DFT results

Within PBEsol on HSE06 geometries, a N dopant on an O site next to Li at an interstitial site in monoclinic HfO2 (P2_1/c, No. 14) (charge -1, spin 1/2, on the O site with 4 Hf at a mean 2.20 Å, about C1 symmetry, nucleus: Hf with 6 O at 2.07 to 2.30 Å, 1 N at 2.16 Å and 1 Li at 2.68 Å, 3.34 Å from the atom with the most spin) (remark: hardly checked against measurements for such a metal; this charge is never the stable one; the orbital term is left out, and may be large; the isotropic part lacks core polarization) is found to have an A_iso(¹⁷⁷Hf) of -5.52 MHz and a ¹⁷⁷Hf anisotropic hyperfine parameter b (A∥ = a + 2b) of 4.68 MHz.